DFT results

We ran r²SCAN on Mg₃P₂ (P4₂/nmc) and found that its calculated density is 2.06 g/cm³, its E_hull (compound itself excluded from the hull) is 24 meV atom⁻¹ and its cohesive energy (E_coh) is 3.18 eV atom⁻¹. In experiments on Mg3P2 (Ia-3), the density is 2.055 g/cm³.
We ran r²SCAN+rVV10 on AcCu (P6₃/mmc) and found that its calculated density is 8.06 g/cm³ and its cohesive energy (E_coh) is 4.09 eV atom⁻¹.
We ran r²SCAN on Li₂Sr₃Y₂Mg₁₁N₁₂ (C2/m) and found that its calculated density is 3.75 g/cm³, its E_hull (compound itself excluded from the hull) is 60 meV atom⁻¹ and its cohesive energy (E_coh) is 4.05 eV atom⁻¹.
When Ni₂PtCu₂Al₅ (P4/mmm) is calculated with r²SCAN, the calculated density is 7.49 g/cm³, the E_hull (compound itself excluded from the hull) is 74 meV atom⁻¹, the cohesive energy (E_coh) is 4.64 eV atom⁻¹ and the density of states at the Fermi level is 0.24 per eV per atom.
When Ti₂B₂O₇ (C2/c) is calculated with r²SCAN, the calculated density is 3.95 g/cm³, the E_hull (compound itself excluded from the hull) is 83 meV atom⁻¹ and the cohesive energy (E_coh) is 6.67 eV atom⁻¹.
We ran r²SCAN on KZr₃O₂N₂ (R3m) and found that its calculated density is 5.82 g/cm³, its cohesive energy (E_coh) is 6.36 eV atom⁻¹ and its density of states at the Fermi level is 0.534 per eV per atom.
When Ba₂Sr₃O(O₂)₄ (C2/m) is calculated with r²SCAN, the calculated density is 5.17 g/cm³, the E_hull (compound itself excluded from the hull) is 29 meV atom⁻¹ and the cohesive energy (E_coh) is 4.69 eV atom⁻¹.
When NdRuHgSi (P4/nmm) is calculated with r²SCAN, the calculated density is 8.93 g/cm³ and the density of states at the Fermi level is 0.495 per eV per atom.
We ran r²SCAN on HfTiTc (I4mm) (spin polarization neglected) and found that its calculated density is 10.37 g/cm³, its cohesive energy (E_coh) is 6.12 eV atom⁻¹ and its density of states at the Fermi level is 1.14 per eV per atom.
We ran r²SCAN on Mg₂CdZnS₄ (Pmn2₁) and found that its calculated density is 3.27 g/cm³, its E_hull (compound itself excluded from the hull) is 18 meV atom⁻¹ and its cohesive energy (E_coh) is 3.49 eV atom⁻¹.
We ran r²SCAN+rVV10 on Cs₂Nd₂Se₃S (R3̄m) and found that its calculated density is 5.12 g/cm³ and its E_hull (compound itself excluded from the hull) is 10 meV atom⁻¹.
When Mg7Zn8AlOF31 (Cmm2) is calculated with r²SCAN+rVV10, the calculated density is 4.17 g/cm³, the E_hull (compound itself excluded from the hull) is 19 meV atom⁻¹ and the cohesive energy (E_coh) is 4.47 eV atom⁻¹.